First-principles data

Formula; Symmetry; Functional; Shear modulus [GPa]; Young's modulus [GPa]
digallium tritelluride; Cc; r2SCAN meta-GGA; 18; 45